First-principles data

Within MACE-MPA-0 (machine-learned potential), Hf2ZrS6 (Immm) is found to have a lowest optical-branch frequency at the BZ center (negative for an imaginary mode) of -37.86 cm⁻¹.